DFT results

Compound & Space group & Theory & Remark & Formation enthalpy [eV per atom] \\
\hline
Ru$_{2}$RhCoAl$_{4}$ & R3m, rhombohedral & r2SCAN-L & doubtful: it includes the strain energy of another functional's geometry & -0.77 \\